Simulation summary

| formula | space group | method | net moment [μB/atom] |
|---|---|---|---|
| Pb2Pt3Se6 | P3m1 | hybrid DFT (HSE06) | 0.00 |
| Ca₂InGe₂ | No. 127 | DFT (r2SCAN) | 0.00 |
| Mn₂ZnAs₂ | No. 115 | r2SCAN+rVV10 | 0.00 |
| Na2Th2P3F | R3m | DFT (r2SCAN) | 0.00 |